Computed values

Task: estimate the RPBE on rescaled r2SCAN geometries result for a free-standing wire, 0.43 nm across and running along [0001], of WC (P-6m2) (4-atom W2C2 repeat unit, competing spin configuration, largest moment 1.41 μB, sum of moments 0.85 μB) (remark: partly reconstructed from the ideal cut; a lower magnetic state may have been missed).
Answer: relative energy per 4-atom cell (above its spin state with moments of up to 1.32 μB that sum to 0.76 μB) 0.003 eV